DFT results

Compound; Space group; Case; Functional; Least direct gap by G0W0 from HSE06 with spin-orbit coupling [eV]; Excess of the least direct gap over the band gap by G0W0 from HSE06 with spin-orbit coupling [eV]
PbTiSe3; Pnma; start: HSE06; G0W0@HSE06 (with r2SCAN's spin-orbit coupling added); 0.84; 0.00